Within GFN1-xTB (tight binding), Mo2W2S7Te [P3m1] (-0.8% uniaxial strain along [11-20]) is found to have a calculated energy gap of 1.0 eV.
Within PET-OMat-S (machine-learned potential), hexagonal LaNiSb [P63/mmc] is found to have a mean atomic volume of 24 Å³ per atom.
Within HSE06, Na3GaI4 [I4/mmm] (-1.5% uniaxial strain along [110]) is found to have a mean transverse normal strain of 0.257 %.
orthorhombic V2WMoS8 [Imm2] was studied in HSE06+D3(BJ), where its maximum spin magnetic moment on a single atom equals 1.135 μB.
Y2SiMoO8 [I-4] was studied in optB86b-vdW+U, where its calculated smallest direct gap equals 2.810 eV.
orthorhombic LaCoIr [Imma] (under an applied pressure of 20 GPa) was studied in mBEEF, where its mean atomic volume equals 15 Å³ per atom.
Within PET-OMat-S (machine-learned potential), Ti3Sn5 [Pmmm] is found to have an isotropic shear modulus μ (Hill approximation) of 36.77 GPa, a Young's modulus (Voigt–Reuss–Hill average) of 95.90 GPa, a VRH Poisson's ratio of 0.304, a longitudinal sound velocity vl (polycrystalline) of 4.294 km s⁻¹, a S-wave velocity of the polycrystalline material of 2.278 km s⁻¹ and a ΘD (elastic) of 272.2 K.
Within r2SCAN+rVV10, rhombohedral Sb4Te3 [R-3m] is found to have a DOS near EF (about ±0.2 eV) of 0.073 states/eV per atom.